| compound | space group | method | largest site-resolved magnetic moment [μ_B] | magnetic polarization J [T] | magnitude of the spin polarization at the Fermi level [%] | FM stabilisation energy against the most favourable competing order [meV per magnetic atom] |
|---|---|---|---|---|---|---|
| GdTh2B6C3 | P6/mmm | r2SCAN | 6.96 | 0.58 | 16 | 3 |
| MnNi7H2 | Fm-3m | r2SCAN | 3.77 | 0.99 | 60 | 42.4 |